Compound	System	Functional	Remark	Result
slab model of the antipolar orthorhombic Pbca ZrO2 (100) surface (free-standing, 6 cation layers)	orientation given for a 10.1 × 5.3 × 5.1 Å bulk cell, each surface carrying 1 adsorbed HCl per 27 Å²	r²SCAN+rVV10	not checked against measurements	cation layer 1 effective coordination number (layers numbered from the surface, mean of top and bottom) 6.3; cation layer 2 effective coordination number (layers numbered from the surface, mean of top and bottom) 6.8; cation layer 3 effective coordination number (layers numbered from the surface, mean of top and bottom) 6.85
free-standing α-Al2O3 in the corundum structure (R-3c, (11-20) slab, thickness = 6 cation layers)	orientation given for a 4.8 × 4.8 × 13.0 Å bulk cell, each surface carrying 2 adsorbed H2O per 36 Å²	r²SCAN+rVV10	not checked against measurements	cation layer 1 effective coordination number (layers numbered from the surface, mean of top and bottom) 5.3; cation layer 2 effective coordination number (layers numbered from the surface, mean of top and bottom) 5.8; cation layer 3 effective coordination number (layers numbered from the surface, mean of top and bottom) 5.8
unsupported 6-cation-layer (100) slab cleaved from ferroelectric o-HfO2 (Pca21)	polar axis [001], H2O-covered surfaces (1 H2O/25 Å² each)	r²SCAN+rVV10	not checked against measurements	cation layer 1 effective coordination number (layers numbered from the surface, mean of top and bottom) 6.2; cation layer 2 effective coordination number (layers numbered from the surface, mean of top and bottom) 6.6; cation layer 3 effective coordination number (layers numbered from the surface, mean of top and bottom) 6.8
freestanding (100)-oriented cubic fluorite CeO2 (Fm-3m) film 6 cation layers thick	3 H2O(ads) per side per cell, cell area 29 Å²	r²SCAN+rVV10	not checked against measurements; some molecules are loosely bound and turn easily; sensitive to the arrangement of H	ECN of cation layer 1 from the higher-vacuum-level face 8.0; ECN of cation layer 2 from the higher-vacuum-level face 7.9; ECN of cation layer 3 from the higher-vacuum-level face 8.0; ECN of cation layer 4 from the higher-vacuum-level face 8.0; ECN of cation layer 5 from the higher-vacuum-level face 7.9; ECN of cation layer 6 from the higher-vacuum-level face 8.0
unsupported 5-cation-layer (111) slab cleaved from ferroelectric o-Hf0.5Zr0.5O2 (Pca21)	clean slab, c as the polar axis, Hf layers alternating with Zr layers	r²SCAN+rVV10	not checked against measurements	eff. coordination no., cation layer 1 from the positive-polarization side 5.6; eff. coordination no., cation layer 2 from the positive-polarization side 6.6; eff. coordination no., cation layer 3 from the positive-polarization side 6.6; eff. coordination no., cation layer 4 from the positive-polarization side 6.6; eff. coordination no., cation layer 5 from the positive-polarization side 5.7
free-standing rutile (P42/mnm) TiO2(100) slab with 6 cation layers	lateral cell dimensions optimized, as-cut areas used, no adsorbates	r²SCAN+rVV10	not checked against measurements	cation layer 1 effective coordination number (layers numbered from the surface, mean of top and bottom) 4.5; cation layer 2 effective coordination number (layers numbered from the surface, mean of top and bottom) 5.6; cation layer 3 effective coordination number (layers numbered from the surface, mean of top and bottom) 5.8
freestanding GeO2 thin film with (001) surfaces and 2 cation layers derived from the orthorhombic α-PbO2-type structure (Pbcn)	indices in the a, b, c = 4.3, 5.3, 4.8 Å setting, adsorbate-free	r²SCAN+rVV10	not checked against measurements; the film left that phase as it relaxed, and what it became depends on the search	cation layer 1 effective coordination number (layers numbered from the surface, mean of top and bottom) 4.0
free-standing rock-salt (Fm-3m) MgO(100) slab with 8 cation layers	2 by 2 cell, each surface having taken up 5 H2O for every 35 Å²	r²SCAN+rVV10	not checked against measurements	cation layer 1 effective coordination number (layers numbered from the surface, mean of top and bottom) 5.9; cation layer 2 effective coordination number (layers numbered from the surface, mean of top and bottom) 5.9; cation layer 3 effective coordination number (layers numbered from the surface, mean of top and bottom) 6.0; cation layer 4 effective coordination number (layers numbered from the surface, mean of top and bottom) 6.0
free-standing (110) film of 10 cation layers cut from zinc blende (F-43m) AlN	hkl for a 4.4 × 4.4 × 4.4 Å cell, 2×2 in-plane cell, +3 HF per face per 54 Å²	r²SCAN+rVV10	not checked against measurements	cation layer 1 effective coordination number (layers numbered from the surface, mean of top and bottom) 3.6; cation layer 2 effective coordination number (layers numbered from the surface, mean of top and bottom) 4.0; cation layer 3 effective coordination number (layers numbered from the surface, mean of top and bottom) 4.0; cation layer 4 effective coordination number (layers numbered from the surface, mean of top and bottom) 4.0; cation layer 5 effective coordination number (layers numbered from the surface, mean of top and bottom) 4.0
free-standing (01-11) film of 6 cation layers cut from hexagonal (P-3m1) La2O3	hkl for a 3.9 × 3.9 × 6.1 Å cell, 2×1 in-plane cell, +1 H2O per face per 55 Å²	r²SCAN+rVV10	not checked against measurements	cation layer 1 effective coordination number (layers numbered from the surface, mean of top and bottom) 5.3; cation layer 2 effective coordination number (layers numbered from the surface, mean of top and bottom) 6.0; cation layer 3 effective coordination number (layers numbered from the surface, mean of top and bottom) 5.9
free-standing rutile (P42/mnm) SnO2(101) slab with 6 cation layers	1 O per face in a 27 Å² surface unit cell, each replaced with 2 Cl	r²SCAN+rVV10	not checked against measurements	cation layer 1 effective coordination number (layers numbered from the surface, mean of top and bottom) 5.2; cation layer 2 effective coordination number (layers numbered from the surface, mean of top and bottom) 6.0; cation layer 3 effective coordination number (layers numbered from the surface, mean of top and bottom) 6.0
free-standing (-201) nanosheet of β-Ga2O3 (C2/m) containing 6 layers of cations	indices referred to a 12.2 × 3.0 × 5.8 Å cell, in-plane lattice parameters optimized, as-cut areas used, clean surfaces	r²SCAN+rVV10	not checked against measurements	cation layer 1 effective coordination number (layers numbered from the surface, mean of top and bottom) 4.6; cation layer 2 effective coordination number (layers numbered from the surface, mean of top and bottom) 4.7; cation layer 3 effective coordination number (layers numbered from the surface, mean of top and bottom) 4.9